Pt3Sn2Ge2 in C2/m / DFT (r2SCAN) / imaginary part of the dielectric constant due to interband transitions at 0.5 eV 75 / imaginary part of the dielectric constant due to interband transitions at 0.75 eV 48 / imaginary part of the dielectric constant due to interband transitions at 1 eV 43 / imaginary part of the dielectric constant due to interband transitions at 1.25 eV 39 / imaginary part of the dielectric constant due to interband transitions at 1.5 eV 33 / imaginary part of the dielectric constant due to interband transitions at 2 eV 22
C14H17NO3 in Cc / hybrid DFT (HSE06) / computed smallest direct band-gap energy E_g,dir 3.98 eV / computed energy gap including spin-orbit interaction 3.96 eV
CaNb(PO4)2 in C2/m / DFT (r2SCAN) / net magnetization 0.00 μ_B/atom
K3Ag2PdCl9 in P-3m1 / r2SCAN+rVV10 / 3p-projected electron count per K site in the occupied bands 6.0 / DOS-weighted average of E − E_F over occupied K 3p states -12.86 eV / 4d-projected electron count per Ag site in the occupied bands 9.6 / DOS-weighted average of E − E_F over occupied Ag 4d states -3.32 eV / 4d-projected electron count per Pd site in the occupied bands 8.5 / DOS-weighted average of E − E_F over occupied Pd 4d states -3.41 eV